First-principles data

formula; space group; case; method; result
CuHg2BS4(100); I-4, #82; terminated by S over S, from the bulk band edges; HSE06; electron affinity 4.16 eV
AlN; -; complex of zirconium incorporated on the aluminum sublattice and zirconium incorporated on the aluminum sublattice (Zr_Al–Zr_Al); r2SCAN; "transition level above valence band (+2/+1) 2.88 eV; transition level above valence band (+1/0) 3.45 eV; transition level above valence band (0/-1) 4.23 eV; transition level above valence band (-1/-2) 4.94 eV"
HgZn2S3; Fdd2; neutral Hg vacancy, Hg-rich; r2SCAN; formation energy 2.69 eV
CdIn2GeAs4; I-42m, #121; antimony incorporated on the germanium sublattice (Sb_Ge); r²SCAN+rVV10 with HSE06 band edges; "transition level above valence band (+1/0) 0.46 eV; transition level below conduction band (+1/0) 0.00 eV"